{"formula": "O4 Sb1 Sc1", "sg": "Cmmm, no. 65", "xc": "r2SCAN meta-GGA", "magnetic moment [μB/atom]": 0.00}
{"formula": "Fe2 Ga3 Ge2 Zn1", "sg": "P21/c, no. 14", "xc": "r2SCAN meta-GGA", "magnetic moment [μB/atom]": 0.12}
{"formula": "YSn2S3Cl", "sg": "Cm", "xc": "r2SCAN+rVV10", "magnetic moment [μB/atom]": 0.00}
{"formula": "Cu3 S3 V1", "sg": "P-1, no. 2", "xc": "r2SCAN+rVV10", "magnetic moment [μB/atom]": 0.00}
{"formula": "ZrOS", "sg": "P-62m", "xc": "r2SCAN meta-GGA", "magnetic moment [μB/atom]": 0.00}
{"formula": "Mn2 Rh1 Ti1", "sg": "P4/mmm, no. 123", "xc": "r2SCAN meta-GGA", "magnetic moment [μB/atom]": 0.39}
{"formula": "Ca1 Ir2", "sg": "P63/mmc, no. 194", "xc": "r2SCAN meta-GGA", "magnetic moment [μB/atom]": 0.00}
{"formula": "Ba1 Cu2 Ge1 Mn1", "sg": "P4/nmm, no. 129", "xc": "r2SCAN meta-GGA", "magnetic moment [μB/atom]": 0.00}